Simulation summary

TiZrSi (P31m), neutral Si-on-Ti antisite, 27-atom cell
functional: DFT (r2SCAN)
avg. 1NN radial relaxation around the defect (+ outward, − inward): 0.000 Å
greatest distance moved by any host atom: 0.093 Å

AlCaAsO (P6_3mc), neutral Ar in an interstitial position, 32-atom cell
functional: B1WC
computed widest DOS gap near the Fermi level EF: 2.775 eV
computed ε(lowest unoccupied) − ε(highest occupied): 2.775 eV